First-principles data

- Ge1 Te3 Ti1 (space group Pnma): r2SCAN+rVV10 d_NN(Ge–Te) 2.72 Å, d_NN(Ti–Te) 2.73 Å
- Cs2CrSe2S (space group C2/c): r2SCAN+rVV10 d_NN(Cr–S) 2.18 Å, d_NN(Cr–Se) 2.38 Å, d_NN(Cs–S) 3.46 Å
- Ag7 Al3 (space group Pm): DFT (r2SCAN) d_NN(Ag–Al) 2.79 Å, shortest Ag–Ag bond length 2.80 Å
- Ca1 Pd9 Sb2 (space group P4/mmm): DFT (r2SCAN) d_NN(Pd–Sb) 2.75 Å, shortest Pd–Pd bond length 2.80 Å, d_NN(Ca–Pd) 2.86 Å
- Mg2 N4 Sc1 Ta1 (space group P2/m): DFT (r2SCAN) d_NN(Ta–N) 2.09 Å, d_NN(Sc–N) 2.19 Å, d_NN(Mg–N) 2.20 Å
- FeP2O7 (space group P21/c): r2SCAN+U d_NN(P–O) 1.50 Å, d_NN(Fe–O) 1.98 Å
- CoTiF6 (space group C2/m): r2SCAN+U d_NN(Ti–F) 1.87 Å, d_NN(Co–F) 2.03 Å
- C₁₄H₁₂Br₂CoO₆ (space group C2/c): r2SCAN+rVV10 d_NN(H–O) 0.98 Å, d_NN(H–C) 1.08 Å, d_NN(C–O) 1.25 Å, shortest C–C bond length 1.37 Å, d_NN(C–Br) 1.90 Å, d_NN(Co–O) 2.01 Å
- Np1 Rh1 Se3 Tl1 (space group Cmcm): r2SCAN+rVV10 d_NN(Rh–Se) 2.46 Å, d_NN(Np–Se) 2.80 Å, d_NN(Tl–Rh) 3.29 Å
- K4 O12 Pa1 Pu3 (space group I4/mmm): DFT (r2SCAN) d_NN(Pa–O) 2.03 Å, d_NN(Pu–O) 2.05 Å, d_NN(K–O) 3.03 Å
- La3 Rh2 Si4 Zn2 (space group Immm): DFT (r2SCAN) shortest Si–Si bond length 2.39 Å, d_NN(Zn–Si) 2.41 Å, d_NN(Rh–Si) 2.42 Å, d_NN(La–Si) 3.20 Å, d_NN(La–Zn) 3.23 Å
- Ag1 F12 Rb2 Sc3 (space group R3̄m): DFT (r2SCAN) d_NN(Sc–F) 1.97 Å, d_NN(Ag–F) 2.52 Å, d_NN(Rb–F) 2.79 Å
- Ba7Ir(BO3)6 (space group R-3): DFT (r2SCAN) d_NN(B–O) 1.36 Å, d_NN(Ir–O) 2.03 Å, d_NN(Ba–O) 2.64 Å
- Cu1 Mn1 S4 Zn2 (space group I4̄2m): DFT (r2SCAN) d_NN(Cu–S) 2.29 Å, d_NN(Zn–S) 2.33 Å, d_NN(Mn–S) 2.35 Å
- ordered CsCd₀.₅Zn₀.₅Cl₃ (space group Fm3̄m): r2SCAN+rVV10 d_NN(Zn–Cl) 2.47 Å, d_NN(Cd–Cl) 2.62 Å, d_NN(Cs–Cl) 3.60 Å
- Ag1 N1 Sr2 (space group R3m): r2SCAN+rVV10 d_NN(Sr–N) 2.59 Å, d_NN(Sr–Ag) 3.31 Å
- Nb1 O9 Rb1 Si3 (space group P6̄c2): DFT (r2SCAN) d_NN(Si–O) 1.61 Å, d_NN(Nb–O) 1.97 Å, d_NN(Rb–O) 2.96 Å
- Nb12ZnIn3 (space group Pmmm): DFT (r2SCAN) shortest Nb–Nb bond length 2.52 Å, d_NN(Nb–Zn) 2.87 Å, d_NN(Nb–In) 2.93 Å
- Co1 Ni2 O6 Sb1 (space group P1): r2SCAN+U d_NN(Co–O) 1.87 Å, d_NN(Sb–O) 1.95 Å, d_NN(Ni–O) 2.01 Å
- Ca1 Hf1 Sb2 (space group R3̄m): r2SCAN+rVV10 d_NN(Hf–Sb) 2.92 Å, d_NN(Ca–Sb) 3.13 Å
- Ba2Mg4AgIn3 (space group P-4m2): DFT (r2SCAN) d_NN(Mg–Ag) 2.85 Å, d_NN(Mg–In) 2.85 Å, d_NN(Ba–In) 3.79 Å
- Hf1 Nb2 Si2 (space group P4/mbm): DFT (r2SCAN) shortest Si–Si bond length 2.42 Å, d_NN(Nb–Si) 2.64 Å, d_NN(Hf–Si) 2.71 Å
- As3 La2 Pd4 Zn1 (space group P4̄m2): DFT (r2SCAN) d_NN(Pd–As) 2.47 Å, d_NN(Pd–Zn) 2.51 Å, d_NN(La–As) 3.27 Å
- As4 Ga2 Mg1 Sr2 (space group C2/m): DFT (r2SCAN) d_NN(Ga–As) 2.39 Å, d_NN(Mg–As) 2.77 Å, d_NN(Sr–As) 3.23 Å